ωB97M-V//r²SCAN+rVV10 predicts that Mo(CO)6 adsorbed on a full inhibitor layer of methanesulfonic acid (bound by MeSO3H + OH* → CH3SO3* + H2O; 3.4 per nm²) on amorphous SiO2 with 4.1 OH per nm² (1.45 nm² cell) (remark: not checked against measurements; one patch of a glass that a learned potential made; the slab has a lower form) has a ΔE_ads for the molecularly adsorbed state (negative = stable) of -0.68 eV.